Simulation summary

1. ZrVCrIn (space group F-43m): r²SCAN+rVV10 ρ 7.11 g cm⁻³, signed distance to the hull of all other phases (positive above) -9 meV atom⁻¹, cohesive energy Ec 4.56 eV/atom
2. beta-CsCoO2: r²SCAN+U ρ 4.81 g cm⁻³, signed distance to the hull of all other phases (positive above) -24 meV atom⁻¹
3. Na2CdH4 (space group Fddd): DFT (r2SCAN) ρ 2.69 g cm⁻³, signed distance to the hull of all other phases (positive above) 19 meV atom⁻¹, cohesive energy Ec 1.94 eV/atom
4. Tl4U3O11 (space group C2/m), without spin polarization: DFT (r2SCAN) ρ 8.69 g cm⁻³, cohesive energy Ec 5.58 eV/atom